According to r²SCAN+U, MnSeO₃ (Pnma) has a b-axis hole mass mh,b of 3.6 m₀, an a-axis hole mass mh,a of 3.7 m₀ and a hole effective mass along [001] of 5.7 m₀.
At the r²SCAN level, Zr₃Co₂In₂ (Cmmm) shows a largest sphere-integrated spin magnetic moment of 1.21 μ_B.
At the r²SCAN+rVV10 level, Ba₃Cd₂As₄ (C2/m) shows a shear modulus G of 27.6 GPa, an elastic modulus of 68.9 GPa, a Poisson ratio (ν) of 0.25, a volumetric mass density of 5.87 g/cc, a hydrostatic bulk modulus of 45.9 GPa and a universal anisotropic index of 0.31.
At the r²SCAN level, SrCu5Si2 (Immm) shows a volume of 15.6 Å^3/atom.
According to r²SCAN, Mg₃TiPd₁₂ (P4/mmm) has a number of electrons in occupied 3d states per Ti atom of 2.6, a Ti 3d-band center vs. EF (occupied states) of -2.53 eV, a number of electrons in occupied 4d states per Pd atom of 9.4 and a Pd 4d-band center vs. EF (occupied states) of -2.69 eV.
According to r²SCAN, SrMnAuP (P4/nmm) has a volume scaling exponent of the magnetic moment of 0.53 and a hydrostatic bulk modulus of 57.4 GPa.
According to r²SCAN+rVV10, Ag2HgSnSe2S2 (C2) has a bulk/shear modulus ratio of 3.48, a longitudinal speed of sound of 3.08 km/s, a transverse sound velocity of 1.40 km/s, a mean sound speed of 1.58 km/s, a ΘD of 160 K and a κ_min of 0.38 W/mK.
At the r²SCAN level, YRu2RhGa4 (R-3m) shows an average atomic basin volume of yttrium from Bader analysis of 15.8 Å³, an average atomic basin volume of ruthenium from Bader analysis of 20.1 Å³, an average atomic basin volume of rhodium from Bader analysis of 16.1 Å³ and an average atomic basin volume of gallium from Bader analysis of 14.3 Å³.